Computed values

| Crystal | Functional | Remark | Work function of the parted electrode [eV] | Unrelaxed work of separation [J/m²] |
|---|---|---|---|---|
| interface between Cd3La and Al2O3 | r2SCAN | a learned potential made the glass | 2.732 | 1.972 |
| interface between CrIr and Al2O3 | r2SCAN | a learned potential made the glass | 4.492 | 2.052 |